Computed values

Formula	Space group	Method	Remark	Result	expt.
NiFe2O4	C2/m	r2SCAN+U	-	elastic shear modulus 74 GPa; Young's modulus E 196 GPa	NiFe2O4 (Fd-3m): Young's modulus = 180 GPa; NiFe2O4 (trevorite, Fd-3m): shear modulus = 71.3 GPa (ultrasonic)
Mg3SbP	R3m	r2SCAN+rVV10	-	formation energy from the elements -0.6 eV/atom	-
CaFe8In4V2O24	P-3m1	r2SCANh	-	formation energy from the elements -2.0 eV/atom	-
SrRu2SiBi2	P4mm	r2SCAN meta-GGA	-	magnetization M 0.0 μB/atom	-
K3TlTi2Nb2Te8	P-3m1	r2SCAN meta-GGA	-	elastic shear modulus 26 GPa; Young's modulus E 64 GPa	-
Ag2PtMoTe6	P-31m	r2SCAN+rVV10	-	largest local moment 1.71 μB; magnetization 0.00 T; magnitude of the spin polarisation of the Fermi-level density of states 0.00 %; energetic preference for ferromagnetism over the lowest-lying alternative ordering -21 meV per magnetic atom	-
mackinawite (FeS)	-	r2SCAN+rVV10	-	largest local moment 2.93 μB; magnetization 0.00 T; energetic preference for ferromagnetism over the lowest-lying alternative ordering -368.8 meV per magnetic atom	FeS (hexagonal): ordered moment = 4 μB (for Fe, neutron diffraction)
Pd2Sn	Pnma	r2SCAN meta-GGA	-	V/N 17 A^3/atom	-
ZnSnP2	P-42c	r2SCAN meta-GGA	-	formation energy from the elements -0.3 eV/atom	ZnSnP2 (I-42d): formation enthalpy = -86.6 kJ/mol
RbLuCl3	P63/mmc	HSEsol	-	ρ 4.30 g/cc; energy relative to competing phases 191 meV atom⁻¹	-
Sc3Co3Ge2As	P-62m	r2SCAN meta-GGA	-	V/N 16 A^3/atom	-
MnScO3	Cm	r2SCAN meta-GGA	-	magnetization M 0.0 μB/atom	-
Re4Os5B	P-6m2	r2SCAN meta-GGA	-	formation energy from the elements -0.1 eV/atom	-
BiNi2ScO6	R3	r2SCANh	-	Eg (r2SCANh) 2.03 eV; Eg,dir − Eg (r2SCANh) 0.09 eV	-
CuFeRh2O5	P-6m2	r2SCANh	-	formation energy from the elements -1.1 eV/atom	-
Mn2RhPd2	Cmmm	r2SCAN meta-GGA	the magnetic order is undecided	magnetization M 0.9 μB/atom	-